Q: What does HSE03 give for a sheet of GaS?
A: The calculated electronic band gap is 3.1 eV.

Q: What does PBEsol give for alpha-GaF$_3$ (at the lattice parameters of AlF$_3$)?
A: The average nearest-neighbor distance ⟨d$_{NN}$⟩ is 1.889 Å and the mean Ga-site bond distance (CN = 6) is 1.889 Å.

Q: What does PBEsol give for MgZnSi$_2$O$_6$ (space group Cm, monoclinic)?
A: The D$_{calc}$ is 3.940 g cm⁻³, the average nearest-neighbor distance ⟨d$_{NN}$⟩ is 1.706 Å, the a-axis lattice constant is 12.73 Å, the cell parameter along the b axis is 2.898 Å, the unit-cell parameter c is 5.608 Å and the interaxial angle β in the conventional cell is 100.0 deg.

Task: estimate the PBE result for ZrPtSb2Cl2 (space group P2/m).
Answer: formation energy per atom -0.4 eV atom⁻¹